First-principles data

Calculations on Mg_4/ML-MoTe2 (ML = monolayer) (putative global minimum, unreacted with the surface) with r2SCAN+rVV10 in VASP (remark: this method missed its lab check) yield an E_b = (E_slab + n E_atom − E_cluster/slab)/n of 0.75 eV.
With r2SCAN+rVV10 in VASP, we obtain for Pd_4 cluster adsorbed on a freestanding MoS2 monolayer with a top-side S vacancy concentration of 1/16 (putative global minimum, unreacted with the surface) (remark: this method missed its lab check; the flat form isn't level) an E_b = (E_slab + n E_atom − E_cluster/slab)/n of 3.35 eV.
With DFT (PBEsol), we obtain for a 2-atom Nb cluster on Ir(111) (lowest form found, unreacted with the surface) (remark: the same calculation in r2SCAN+rVV10 missed its lab check; the program warned about an electronic state) an E_b = (E_slab + n E_atom − E_cluster/slab)/n of 7.54 eV.
Calculations on the Nb cluster of 4 atoms on β-Si3N4(10-10) carrying 4.5 NH2/nm² and 4.5 NH/nm² (putative global minimum, unreacted with the surface) with rev-vdW-DF2 (remark: the same calculation in r2SCAN+rVV10 missed its lab check; rests on an intact structure that is metastable against reacting with the surface; the program warned about an electronic state) yield an E_b = (E_slab + n E_atom − E_cluster/slab)/n of 4.52 eV.
Calculations on a supported Nb_5 cluster on hydroxylated α-Al2O3(0001) at a bridging-OH density of 15.3 nm⁻² (putative global minimum, unreacted with the surface) with rev-vdW-DF2 (remark: the same calculation in r2SCAN+rVV10 missed its lab check; rests on an intact structure that is metastable against reacting with the surface; the program warned about an electronic state) yield an E_b = (E_slab + n E_atom − E_cluster/slab)/n of 4.73 eV.
With HSE06+D3(BJ)//r2SCAN+rVV10, we obtain for Al_4/1T-HfS2 (monolayer) (putative global minimum, unreacted with the surface) (remark: the same calculation in r2SCAN+rVV10 missed its lab check) an E_b = (E_slab + n E_atom − E_cluster/slab)/n of 2.48 eV and a dissociation energy into adsorbed 2-atom and 2-atom clusters of 0.52 eV.
With HSE06+D3(BJ)//r2SCAN+rVV10, we obtain for a cluster of 2 tantalum atoms on a silanized, (101)-oriented α-cristobalite SiO2 substrate with 2.4 trimethylsilyloxy and 2.4 OH groups per square nanometre (putative global minimum, unreacted with the surface) (remark: the same calculation in r2SCAN+rVV10 missed its lab check; may include a change of the surface itself; an atom lies within the surface; rests on an intact structure that is metastable against reacting with the surface; the flat form isn't level) an E_b = (E_slab + n E_atom − E_cluster/slab)/n of 2.94 eV.
Calculations on a supported Co_2 cluster on bare m-ZrO2(-111) (putative global minimum, unreacted with the surface) with r2SCAN+rVV10 (remark: this method missed its lab check) yield an E_b = (E_slab + n E_atom − E_cluster/slab)/n of 2.73 eV.